Calculated properties

Q: What does PET-OMat-S (machine-learned potential) give for RbTlBa2Br6 [R3]?
A: The bulk modulus K is 14 GPa.

Task: estimate the r2SCAN+D3(BJ) result for LiBaAlBi2 [I-4m2] (remark: doubtful: the gap is so narrow that the bands may be inverted).
Answer: directionally averaged hole effective mass (harmonic mean) 0.052 m₀

Task: estimate the PET-OMat-S (machine-learned potential) result for ordered Mg0.8Zn0.2Se [R3m].
Answer: C44 13.91 GPa, Voigt-Reuss-Hill Poisson ratio ν_VRH 0.338, longitudinal sound velocity v_l (polycrystalline) 4.399 km s⁻¹, transverse acoustic velocity v_T in polycrystalline form 2.177 km s⁻¹ and Debye temperature (elastic) 244.7 K

Task: estimate the r2SCAN result for RbVI3 [P63/mmc] (remark: not the ground state).
Answer: conduction-band effective mass 1.94 m₀

Q: What does PBEsol give for Ag2PbO2 [C2/c] (+2.4% biaxial strain parallel to (010), zero out-of-plane strain)?
A: The E(ε) − E(0) is 8.648 meV atom⁻¹ and the average in-plane stress (tensile positive) is 3.201 GPa.

Q: What does PBEsol give for Sc3Ir3Co3Al2In [Imm2]?
A: The longitudinal sound velocity v_l (polycrystalline) is 5.451 km s⁻¹, the transverse acoustic velocity v_T in polycrystalline form is 3.002 km s⁻¹ and the Debye temperature (elastic) is 409.5 K.

Q: What does rVV10 give for InSeS2 [P1]?
A: The formation energy from the elements is -0.33 eV atom⁻¹.

Task: estimate the LMBJ result for ScAlCO [R-3m].
Answer: calculated VBM–CBM gap 1.05 eV

Q: What does r2SCAN give for Sn2O3 [P21/c]?
A: The smallest first-neighbour distance of tin is 2.041 angstrom and the maximum distance from Sn to its first-shell neighbors is 2.220 angstrom.

Task: estimate the PBEsol result for InCdVBr6 [P312].
Answer: electronic DOS in a window of about ±0.2 eV centered on the Fermi energy 0.647 states/eV per atom, spin polarisation of the electronic states near the Fermi level 99.86 %, modulus of rigidity (Hill average) 7.14 GPa, VRH-averaged elastic modulus E 18.89 GPa, C11 39.51 GPa and C12 22.13 GPa

Q: What does r2SCAN give for ordered Cs0.4Li0.6I [C2/m]?
A: The directionally averaged hole effective mass (harmonic mean) is 1.028 m₀, the modulus of rigidity (Hill average) is 6.33 GPa, the VRH-averaged elastic modulus E is 16.16 GPa, the Voigt-Reuss-Hill Poisson ratio ν_VRH is 0.278 and the longitudinal sound velocity v_l (polycrystalline) is 2.304 km s⁻¹.

Q: What does PBEsol give for Co6ZnGaSi4 [P6/mmm]?
A: The bulk modulus K is 188 GPa.